ScMn2Ga4 intermetallic [I4/mmm, tetragonal], (101) surface, 7.9 Å thick / DFT (r2SCAN) / ⟨dNN⟩ 2.601 Å / vertical distance between the film's topmost and bottommost nuclei 6.620 Å / smallest interatomic separation 2.475 Å
Cu2SSe3SiZn [Cm, monoclinic], (010) surface, 7.7 Å thick / hybrid DFT (HSE06) / calculated minimum vertical band gap 2.325 eV
InAsS3 [Pnma], Sb substituting for As, 1 in 8 / r²SCAN+D3(BJ) / substitution energy E_sub -0.67 eV
Ba2SrMg2As4 (barium strontium magnesium arsenide) [C2/m, monoclinic] / TPSS (remark: doubtful: it includes the strain energy of another functional's geometry) / E_mix (ref. Ba3Mg2As4 and Sr3Mg2As4, both C2/m) -13.12 meV/atom